Computed values

crystal; space group; theory; hole density-of-states effective mass (HSE06) [m_e]
BeHgTe2; I-42d, #122; HSE06 with spin-orbit coupling where it matters, at 300 K; 0.57